Formula	Symmetry	Case	Method	Remark	Substitution energy E_sub [eV]
tetragonal Li2HgBr4	P-42m	Sb incorporated on the Hg sublattice, 1 in 4	GGA-PBEsol	-	1.65
monoclinic WAlO4	C2/m	Sb incorporated on the W sublattice, 1 in 6	r²SCAN	doubtful: it includes the strain energy of another functional's geometry	2.76
orthorhombic WMoSe2Te2	Pmm2	Sb incorporated on the Te sublattice (next to 3 W), 1 in 8	HSE06+D3(BJ)	doubtful: it includes the strain energy of another functional's geometry	1.55
In2GaSb3	C2/m	Zn substituting for Ga, 1 in 4	GGA-PBEsol	-	0.28